Computed values

Al2SeS [P-6m2] | LDA | E_form: -0.85 eV/atom
Al4ScBN6 [P3m1, No. 156] | AM05 | electron effective mass m*: 0.76 m_0